formula	system	functional	remark	activation energy (E_a) relative to the adsorbed reactant state [eV]
reaction Mo(PhEt)* → Mo* + PhEt* on Mo(110) precovered with 8.0 O per nm²	1.12 nm² cell, PhEt: ethylbenzene	rev-vdW-DF2	this method missed its lab check on clean surfaces' barriers; only an estimate, as no saddle converged	2.05